Relaxed structures from a DFT study of interstitial W at the perfect 60° dislocation in Si (Fd-3m)

They can include metastable forms and reference structures, such as a clean host or a free molecule. Learned potentials proposed many of the starting structures, and made any amorphous part.

The defect in the dipole's cell (Si576W, charge +1, net moment 1 μB), relaxed in r2SCAN:
577
Lattice="18.2425 -18.9558 -1.0481 21.6862 18.9558 0.6063 0 0 15.3992" pbc="T T T"
Si 23.86 -0.401 -0.204
Si 26.01 0.443 -0.224
Si 17.633 -2.757 -0.068
Si 19.84 -16.195 0.021
Si 22.121 -15.4 0.028
Si 20.053 -6.715 0.046
Si 22.265 -5.924 0.039
Si 15.482 -3.586 0.004
Si 22.11 -3.558 -0.047
Si 24.319 -2.742 -0.033
Si 15.514 -15.405 0.053
Si 15.653 -13.054 0.145
Si 22.282 -13.031 0.073
Si 24.554 -12.274 0.108
Si 17.859 -12.232 0.091
Si 17.9 -9.875 0.11
Si 24.596 -9.879 0.101
Si 20.111 -9.077 0.08
Si 26.84 -6.658 0.104
Si 15.648 -5.936 0.089
Si 29.085 -3.319 0.094
Si 11.295 -3.174 0.145
Si 13.548 -9.121 0.193
Si 26.852 -9.085 0.154
Si 13.503 -6.807 0.154
Si 29.092 -5.775 0.159
Si 31.519 -2.63 0.246
Si 10.889 -0.925 0.331
Si 11.339 -9.815 0.376
Si 32.269 -0.324 0.395
Si 9.126 -6.138 0.489
Si 38.786 -0.422 0.507
Si 6.911 -6.778 0.61
Si 9.14 -3.853 0.59
Si 34.57 0.247 0.572
Si 34.997 2.768 0.715
Si 4.984 -2.749 0.758
Si 5.428 -0.414 0.971
Si 7.704 0.306 1.04
Si 1.14 0.421 0.974
Si 30.806 3.924 0.993
Si 30.798 6.201 1.046
Si 33.007 6.844 0.955
Si 29.103 0.924 1.129
Si 8.402 2.613 1.132
Si 28.598 9.873 1.152
Si 28.661 3.168 1.347
Si 10.846 3.28 1.336
Si 10.844 5.73 1.288
Si 13.098 6.618 1.348
Si 26.444 6.823 1.339
Si 13.086 9.041 1.299
Si 26.399 9.141 1.31
Si 15.382 12.234 1.346
Si 24.299 13.068 1.347
Si 17.685 5.905 1.42
Si 24.305 5.936 1.39
Si 19.896 6.706 1.422
Si 19.839 9.071 1.389
Si 15.343 9.841 1.356
Si 22.05 9.877 1.37
Si 22.092 12.238 1.387
Si 17.647 13.023 1.389
Si 17.797 15.402 1.419
Si 24.45 15.419 1.416
Si 15.632 2.721 1.485
Si 22.324 2.746 1.531
Si 17.843 3.54 1.504
Si 24.474 3.582 1.468
Si 20.09 16.193 1.456
Si 13.98 -0.455 1.669
Si 20.557 -0.414 1.709
Si 27.226 -0.286 1.727
Si 16.121 0.386 1.653
Si 22.737 0.404 1.711
Si 18.768 -15.383 1.95
Si 18.761 -3.565 1.872
Si 25.551 -3.499 1.921
Si 14.378 -2.802 1.924
Si 20.946 -2.762 1.856
Si 16.53 -16.21 1.976
Si 18.939 -13.025 2.007
Si 21.177 -12.232 1.997
Si 21.226 -9.865 2.004
Si 16.803 -9.089 2.041
Si 23.464 -9.08 2.016
Si 16.742 -6.736 2.013
Si 23.424 -6.7 1.975
Si 18.927 -5.924 1.963
Si 25.659 -5.886 2.006
Si 27.794 -2.61 1.965
Si 14.59 -12.25 2.08
Si 14.619 -9.912 2.107
Si 27.975 -9.931 2.098
Si 30.224 -6.631 2.109
Si 12.434 -6.174 2.132
Si 12.363 -3.894 2.051
Si 32.507 -5.876 2.203
Si 32.619 -3.474 2.216
Si 31.223 0.719 2.224
Si 10.23 -9.131 2.339
Si 34.966 -2.756 2.316
Si 10.226 -6.836 2.385
Si 35.555 -0.429 2.536
Si 37.803 0.41 2.46
Si 5.863 -5.964 2.561
Si 8.121 -2.952 2.552
Si 5.933 -3.637 2.654
Si 33.982 3.605 2.67
Si 10.842 -0.891 2.778
Si 31.781 2.936 2.799
Si 34.077 5.943 2.791
Si 2.18 -0.397 2.9
Si 4.471 0.405 2.938
Si 8.562 -0.67 2.962
Si 4.959 2.74 2.999
Si 29.708 6.861 3.019
Si 7.304 3.461 3.059
Si 7.424 5.851 3.089
Si 29.693 9.159 3.062
Si 27.551 6.054 3.248
Si 9.713 6.59 3.189
Si 11.964 9.891 3.202
Si 25.311 9.938 3.23
Si 12.156 2.62 3.316
Si 14.293 5.867 3.294
Si 16.529 6.68 3.331
Si 23.199 6.727 3.315
Si 16.486 9.06 3.29
Si 23.139 9.083 3.291
Si 18.72 9.86 3.31
Si 18.766 12.233 3.314
Si 25.341 12.265 3.261
Si 21.007 13.032 3.32
Si 19.007 2.742 3.449
Si 25.569 2.795 3.413
Si 14.405 3.486 3.375
Si 21.19 3.556 3.438
Si 27.653 3.727 3.371
Si 21.016 5.915 3.354
Si 21.172 15.395 3.374
Si 23.42 16.222 3.366
Si 12.695 0.304 3.498
Si 17.232 -0.424 3.618
Si 19.398 0.396 3.606
Si 23.94 -0.393 3.659
Si 26.11 0.485 3.654
Si 15.49 -3.599 3.848
Si 22.114 -3.556 3.8
Si 17.638 -2.767 3.787
Si 24.33 -2.743 3.816
Si 19.821 -16.193 3.867
Si 15.477 -15.422 3.917
Si 22.105 -15.395 3.873
Si 22.275 -13.029 3.92
Si 17.849 -12.244 3.942
Si 24.595 -9.879 3.948
Si 20.106 -9.082 3.928
Si 20.053 -6.718 3.891
Si 15.642 -5.953 3.942
Si 22.267 -5.923 3.886
Si 29.077 -3.322 3.947
Si 11.217 -2.99 3.861
Si 15.639 -13.068 3.986
Si 24.549 -12.271 3.954
Si 17.894 -9.885 3.959
Si 26.85 -9.084 4.002
Si 26.838 -6.659 3.952
Si 29.088 -5.774 4.006
Si 13.547 -9.176 4.064
Si 13.513 -6.865 4.055
Si 31.496 -2.648 4.142
Si 11.345 -9.906 4.209
Si 32.057 -0.311 4.179
Si 9.133 -6.087 4.338
Si 9.133 -3.79 4.421
Si 38.806 -0.425 4.382
Si 34.386 0.429 4.366
Si 6.92 -6.751 4.461
Si 5.003 -2.747 4.625
Si 34.938 2.747 4.581
Si 1.132 0.422 4.824
Si 30.821 3.779 4.804
Si 33.026 6.738 4.753
Si 5.521 -0.423 4.865
Si 30.813 6.079 4.88
Si 7.869 0.289 4.978
Si 8.434 2.622 4.993
Si 28.6 9.896 5.013
Si 10.852 5.739 5.141
Si 26.43 6.859 5.139
Si 13.091 9.05 5.146
Si 26.395 9.17 5.133
Si 10.861 3.29 5.194
Si 24.304 5.941 5.239
Si 13.103 6.626 5.197
Si 19.837 9.075 5.24
Si 15.345 9.855 5.199
Si 22.049 9.881 5.222
Si 22.09 12.245 5.242
Si 15.386 12.252 5.186
Si 17.657 13.018 5.242
Si 24.301 13.067 5.211
Si 15.623 2.718 5.332
Si 28.724 2.989 5.32
Si 24.465 3.585 5.33
Si 17.685 5.896 5.268
Si 19.893 6.706 5.274
Si 17.823 15.388 5.29
Si 24.457 15.422 5.282
Si 20.107 16.191 5.313
Si 22.317 2.75 5.378
Si 17.842 3.53 5.353
Si 13.851 -0.504 5.491
Si 20.561 -0.417 5.541
Si 16.02 0.372 5.488
Si 22.725 0.406 5.53
Si 18.763 -3.572 5.724
Si 20.946 -2.764 5.703
Si 27.243 -0.333 5.651
Si 16.509 -16.229 5.83
Si 18.752 -15.4 5.804
Si 21.168 -12.242 5.849
Si 23.415 -6.711 5.824
Si 18.932 -5.929 5.812
Si 12.29 -3.735 5.812
Si 25.538 -3.518 5.774
Si 14.38 -2.812 5.76
Si 27.784 -2.652 5.826
Si 18.928 -13.039 5.859
Si 14.598 -12.272 5.936
Si 21.218 -9.874 5.854
Si 27.975 -9.93 5.946
Si 16.804 -9.092 5.891
Si 23.457 -9.091 5.865
Si 16.748 -6.738 5.862
Si 12.386 -6.06 5.943
Si 25.649 -5.901 5.857
Si 14.633 -9.946 5.964
Si 30.225 -6.632 5.957
Si 32.513 -5.891 6.056
Si 32.629 -3.499 6.075
Si 10.249 -9.157 6.163
Si 10.225 -6.849 6.215
Si 34.969 -2.761 6.171
Si 31.363 0.642 6.197
Si 35.454 -0.426 6.275
Si 37.737 0.392 6.298
Si 5.876 -5.953 6.417
Si 8.178 -2.943 6.424
Si 29.083 0.877 6.365
Si 5.974 -3.624 6.517
Si 34.006 3.619 6.559
Si 34.08 5.946 6.65
Si 2.146 -0.389 6.747
Si 31.826 2.914 6.665
Si 4.423 0.417 6.756
Si 4.947 2.746 6.84
Si 29.728 6.825 6.843
Si 8.765 -0.722 6.918
Si 7.298 3.475 6.899
Si 7.419 5.86 6.933
Si 29.712 9.131 6.895
Si 9.71 6.594 7.036
Si 27.594 3.893 7.14
Si 14.29 5.858 7.143
Si 27.513 6.173 7.063
Si 16.486 9.049 7.128
Si 23.143 9.084 7.141
Si 11.963 9.89 7.05
Si 25.326 9.911 7.09
Si 25.357 12.249 7.116
Si 12.159 2.587 7.173
Si 14.402 3.475 7.226
Si 21.022 5.912 7.204
Si 16.526 6.672 7.174
Si 23.206 6.729 7.167
Si 18.716 9.86 7.163
Si 18.761 12.235 7.174
Si 21 13.034 7.176
Si 21.162 15.398 7.24
Si 23.402 16.229 7.217
Si 19.011 2.742 7.302
Si 25.582 2.786 7.254
Si 21.196 3.552 7.294
Si 17.231 -0.421 7.436
Si 12.757 0.275 7.419
Si 19.411 0.395 7.441
Si 23.821 -0.41 7.499
Si 25.96 0.428 7.485
Si 22.101 -3.567 7.648
Si 17.631 -2.762 7.63
Si 19.813 -16.198 7.723
Si 22.103 -15.405 7.727
Si 20.047 -6.724 7.743
Si 22.257 -5.932 7.735
Si 15.48 -3.596 7.702
Si 24.306 -2.749 7.66
Si 15.483 -15.43 7.786
Si 15.641 -13.079 7.845
Si 22.273 -13.037 7.771
Si 24.548 -12.279 7.806
Si 17.846 -12.247 7.794
Si 17.891 -9.888 7.808
Si 24.592 -9.886 7.799
Si 20.102 -9.087 7.778
Si 13.5 -6.829 7.848
Si 26.835 -6.668 7.801
Si 15.643 -5.948 7.785
Si 29.082 -3.335 7.802
Si 11.294 -3.174 7.842
Si 13.543 -9.147 7.882
Si 26.848 -9.093 7.852
Si 29.087 -5.787 7.858
Si 31.518 -2.675 8.001
Si 10.891 -0.926 8.027
Si 11.351 -9.896 8.061
Si 32.206 -0.365 8.108
Si 9.125 -6.137 8.182
Si 34.471 0.385 8.239
Si 6.912 -6.783 8.307
Si 9.139 -3.853 8.286
Si 38.74 -0.407 8.25
Si 34.957 2.716 8.449
Si 4.982 -2.745 8.458
Si 33.043 6.746 8.611
Si 5.429 -0.412 8.671
Si 7.704 0.309 8.739
Si 1.11 0.418 8.693
Si 30.849 3.786 8.663
Si 30.834 6.085 8.729
Si 29.012 0.904 8.795
Si 8.402 2.614 8.829
Si 28.6 9.866 8.847
Si 28.666 3.155 9.041
Si 10.846 3.279 9.033
Si 10.843 5.728 8.984
Si 13.098 6.615 9.043
Si 26.447 6.815 9.04
Si 13.087 9.035 8.991
Si 26.401 9.134 9.01
Si 15.349 9.822 9.04
Si 15.394 12.205 9.022
Si 24.296 13.068 9.048
Si 17.685 5.904 9.117
Si 24.306 5.933 9.092
Si 19.894 6.706 9.12
Si 19.838 9.07 9.086
Si 22.047 9.878 9.07
Si 22.09 12.239 9.088
Si 17.65 13.021 9.103
Si 24.448 15.42 9.117
Si 15.633 2.72 9.184
Si 22.331 2.746 9.236
Si 17.843 3.54 9.203
Si 24.484 3.58 9.175
Si 17.801 15.401 9.162
Si 20.089 16.199 9.18
Si 13.982 -0.458 9.367
Si 20.552 -0.415 9.416
Si 27.176 -0.321 9.431
Si 16.123 0.385 9.353
Si 22.731 0.402 9.423
Si 18.759 -3.568 9.571
Si 25.523 -3.521 9.613
Si 14.379 -2.806 9.621
Si 20.944 -2.763 9.555
Si 16.51 -16.21 9.707
Si 18.753 -15.389 9.66
Si 18.931 -13.029 9.711
Si 21.17 -12.238 9.697
Si 21.219 -9.871 9.702
Si 16.798 -9.096 9.739
Si 23.456 -9.091 9.713
Si 16.739 -6.742 9.71
Si 23.412 -6.712 9.671
Si 18.924 -5.928 9.661
Si 25.643 -5.908 9.701
Si 12.363 -3.899 9.746
Si 27.758 -2.649 9.654
Si 14.581 -12.266 9.781
Si 14.612 -9.925 9.801
Si 27.967 -9.949 9.795
Si 30.212 -6.67 9.804
Si 12.435 -6.181 9.823
Si 32.515 -5.972 9.885
Si 32.615 -3.613 9.896
Si 31.091 0.621 9.919
Si 10.236 -9.147 10.004
Si 10.229 -6.849 10.068
Si 34.929 -2.76 10.05
Si 8.121 -2.95 10.247
Si 35.398 -0.391 10.228
Si 37.7 0.417 10.204
Si 5.862 -5.962 10.254
Si 5.934 -3.636 10.35
Si 33.996 3.517 10.448
Si 10.845 -0.894 10.473
Si 31.785 2.816 10.537
Si 34.078 5.88 10.498
Si 2.18 -0.398 10.601
Si 4.471 0.404 10.638
Si 8.566 -0.669 10.659
Si 4.955 2.738 10.694
Si 29.726 6.829 10.68
Si 29.703 9.133 10.743
Si 7.301 3.456 10.756
Si 7.418 5.844 10.787
Si 27.564 6.042 10.946
Si 9.708 6.578 10.886
Si 11.957 9.864 10.897
Si 25.311 9.936 10.926
Si 12.154 2.618 11.014
Si 14.291 5.865 10.992
Si 16.527 6.677 11.029
Si 23.199 6.726 11.013
Si 16.485 9.054 10.986
Si 23.139 9.082 10.988
Si 18.72 9.851 11.01
Si 18.768 12.219 11.017
Si 25.342 12.262 10.958
Si 21.006 13.028 11.023
Si 25.593 2.792 11.118
Si 14.404 3.485 11.073
Si 21.191 3.556 11.138
Si 27.686 3.715 11.077
Si 21.015 5.915 11.053
Si 21.178 15.39 11.083
Si 23.423 16.22 11.07
Si 12.695 0.302 11.196
Si 19.007 2.744 11.15
Si 17.231 -0.423 11.321
Si 19.397 0.398 11.311
Si 23.949 -0.392 11.371
Si 26.122 0.482 11.372
Si 15.492 -3.596 11.547
Si 22.114 -3.553 11.5
Si 17.64 -2.765 11.487
Si 24.328 -2.743 11.516
Si 19.83 -16.195 11.562
Si 22.109 -15.399 11.571
Si 22.271 -13.036 11.619
Si 17.87 -12.212 11.648
Si 24.578 -9.9 11.647
Si 20.116 -9.069 11.627
Si 20.058 -6.708 11.591
Si 26.797 -6.718 11.649
Si 15.645 -5.949 11.639
Si 22.27 -5.919 11.585
Si 28.965 -3.468 11.629
Si 11.219 -2.994 11.557
Si 15.531 -15.344 11.664
Si 15.665 -13.011 11.694
Si 24.541 -12.286 11.653
Si 17.906 -9.861 11.659
Si 26.828 -9.124 11.701
Si 29.031 -5.872 11.702
Si 31.772 -0.736 11.696
Si 13.55 -9.168 11.756
Si 13.515 -6.858 11.751
Si 31.339 -2.976 11.762
Si 11.34 -9.875 11.895
Si 9.135 -6.091 12.022
Si 33.963 0.171 12.036
Si 6.922 -6.753 12.148
Si 9.134 -3.794 12.113
Si 38.798 -0.431 12.062
Si 5.008 -2.749 12.323
Si 35.042 2.804 12.396
Si 33.008 6.773 12.405
Si 1.126 0.423 12.517
Si 30.855 3.797 12.508
Si 5.529 -0.425 12.559
Si 30.806 6.098 12.573
Si 7.874 0.286 12.675
Si 8.434 2.619 12.69
Si 28.603 9.894 12.689
Si 10.848 5.733 12.84
Si 26.435 6.857 12.831
Si 13.086 9.038 12.847
Si 26.398 9.168 12.827
Si 10.86 3.286 12.893
Si 24.307 5.941 12.935
Si 13.1 6.617 12.897
Si 19.838 9.069 12.94
Si 15.344 9.832 12.904
Si 22.049 9.876 12.921
Si 15.385 12.218 12.891
Si 22.093 12.238 12.94
Si 17.654 12.998 12.941
Si 24.304 13.064 12.908
Si 15.621 2.72 13.032
Si 24.471 3.586 13.023
Si 17.681 5.9 12.97
Si 19.893 6.703 12.974
Si 17.819 15.364 12.979
Si 24.465 15.419 12.98
Si 20.098 16.184 13.013
Si 22.322 2.752 13.076
Si 28.765 3.004 13.05
Si 17.838 3.534 13.054
Si 13.848 -0.503 13.191
Si 20.567 -0.412 13.245
Si 16.017 0.374 13.189
Si 22.734 0.409 13.236
Si 18.768 -3.563 13.425
Si 20.952 -2.759 13.406
Si 27.329 -0.304 13.351
Si 16.566 -16.223 13.529
Si 18.79 -15.388 13.505
Si 21.18 -12.234 13.549
Si 23.417 -6.706 13.526
Si 18.94 -5.919 13.513
Si 12.291 -3.73 13.511
Si 25.537 -3.512 13.475
Si 14.381 -2.809 13.46
Si 27.783 -2.652 13.522
Si 18.944 -13.027 13.558
Si 14.625 -12.216 13.643
Si 21.223 -9.866 13.555
Si 27.967 -9.941 13.648
Si 16.82 -9.068 13.592
Si 23.461 -9.087 13.566
Si 16.754 -6.719 13.563
Si 12.387 -6.055 13.642
Si 25.651 -5.9 13.557
Si 31.454 0.474 13.648
Si 14.642 -9.896 13.669
Si 30.208 -6.657 13.659
Si 32.587 -3.546 13.736
Si 12.366 -12.77 13.761
Si 32.501 -5.927 13.759
Si 34.928 -2.775 13.823
Si 10.241 -9.136 13.854
Si 10.221 -6.833 13.91
Si 35.506 -0.449 13.916
Si 37.76 0.4 13.976
Si 5.88 -5.957 14.11
Si 8.182 -2.949 14.122
Si 29.2 0.908 14.091
W 33.671 1.48 14.079
Si 5.978 -3.627 14.214
Si 34.108 3.907 14.295
Si 2.16 -0.392 14.429
Si 4.432 0.414 14.448
Si 31.85 3.128 14.449
Si 4.954 2.744 14.537
Si 29.714 6.86 14.527
Si 8.765 -0.726 14.617
Si 7.301 3.471 14.598
Si 7.418 5.855 14.634
Si 29.702 9.16 14.585
Si 9.709 6.586 14.738
Si 27.595 3.898 14.846
Si 14.288 5.858 14.846
Si 27.511 6.18 14.762
Si 16.482 9.053 14.841
Si 23.145 9.084 14.839
Si 11.957 9.873 14.753
Si 25.329 9.912 14.785
Si 25.36 12.249 14.813
Si 12.157 2.587 14.874
Si 25.584 2.792 14.95
Si 14.4 3.475 14.927
Si 21.023 5.913 14.904
Si 16.523 6.674 14.882
Si 23.207 6.729 14.863
Si 18.717 9.853 14.863
Si 18.763 12.223 14.87
Si 21.002 13.026 14.872
Si 21.169 15.388 14.927
Si 23.408 16.226 14.912
Si 19.009 2.745 14.999
Si 21.194 3.553 14.989
Si 17.23 -0.417 15.136
Si 12.755 0.275 15.12
Si 19.409 0.398 15.14
